DFT results

Within HSE06, Pd$_{4}$PtSe (C2/m) is found to have a theoretical band gap of 0.0 eV.

Pt$_{3}$NiSe$_{8}$ (R-3m) was studied in r²SCAN+D3(BJ), where its theoretical band gap equals 0.0 eV.

Tl$_{2}$Te (P-3m1) was studied in HSE06, where its theoretical band gap equals 0.4 eV.

orthorhombic BaSi$_{2}$ (+0.75% biaxial strain in the (010) plane) was studied in B1WC, where its theoretical band gap equals 1.6 eV. In the lab, unstrained BaSi2 (orthorhombic, BaSi2 type, Pnma) shows a band gap of 1.3 eV (300 K, indirect; one of two listed values).